DFT results

crystal  space group  system  method  result
CrHfN3Zr  P3m1  uniaxial [1-100] strain of +1.5%, laterally clamped  DFT (PBEsol)  total magnetic moment per atom 0.00 μ_B/atom
Ba3SeTe2  P-6m2  on the lattice of Pb3SeTe2  HSE03  calculated band gap 1.82 eV